Fe1 Li4 Ni3 O16 P4 (space group Pm), start: r²SCAN+U by G₀W₀@r²SCAN+U -> QP energy gap E_g (G0W0, r2SCAN+U starting point) 4.14 eV, spin-conserving E_g^dir (G0W0/r²SCAN+U) 4.23 eV, CBM exchange splitting (G0W0, r²SCAN+U starting point) 0.08 eV, VBM spin splitting from G0W0 with an r2SCAN+U starting point 2.02 eV